| crystal | symmetry | case | method | remark | result |
|---|---|---|---|---|---|
| a free-standing (001) film of 6 cation layers cut from polar orthorhombic (Pca21) ZrO2 | - | polar axis c, 1×2 cell, with 2 × (OH⁻ added on the positive face and H⁺ added on the negative face), doped with 2 Y for Zr and 1 O vacancy per 53 Å² cell, dopants in the outermost cation layer at the polarization's negative face | one-shot HSE06 on r²SCAN+rVV10 orbitals and geometries | not checked against measurements; includes a lasting rearrangement of the host | E_sol vs. Y₂O₃ (bixbyite, consumed) and ZrO₂ (monoclinic, released) -0.316 eV per Y |
| hafnium silicate | I4₁/amd | Ti-vacancy pair (Ti_Hf–V_Si), charge -1, spin 1/2, about C2v symmetry, nucleus: Ti with 6 O at 1.75 to 2.37 Å, part of the defect, 3.43 Å from the atom with the most spin | PBEsol on HSE06 geometries | transition-metal guests' couplings missed their lab check | A_iso(⁴⁷Ti) 0.13 MHz; A_dip(⁴⁷Ti) (A∥ = A_iso + 2A_dip) -0.06 MHz |
| surface reaction NH₂_ads + O_ads → NH_ads + OH_ads on Al-terminated Ni₂Al₃(101̄1) | - | - | RPBE//rev-vdW-DF2 | - | activation energy Ea (reference: reactants adsorbed separately) 1.20 eV |
| silicon carbide | P6₃mc | substitutional V on the Si site at a pure-edge threading dislocation (b = a), 4H polytype, Burgers vector 1/3⟨11-20⟩, line along [0001], glide plane (1-100), lowest core structure found, one defect per 10.1 Å of line | dielectric-dependent r²SCAN hybrid on r²SCAN geometries | the same calculation in r2SCAN missed its lab check in Si; may not be converged with the cell's size; a better reconstructed core would probably bind less | segregation energy from the bulk (charge state 0) to the dislocation core (charge state -1), Fermi level at mid-gap, sign chosen so that positive means attraction 2.53 eV |